Task: estimate the MS-B86bl result for Au₃TlO₆ (space group C2/m, no. 12).
Answer: m_e* 1.60 m₀

Task: estimate the PBEsol result for Al₄InN₄As (space group I-4, no. 82).
Answer: m_e* 0.20 m₀

Task: estimate the r²SCAN result for KNiCl3 (space group C2/m) (remark: doubtful: the gap is so narrow that the bands may be inverted).
Answer: m_e* 2.50 m₀

Task: estimate the PBEsol result for CuBSTe (space group I212121) (remark: doubtful: two programs disagree under PBEsol).
Answer: m_e* 0.40 m₀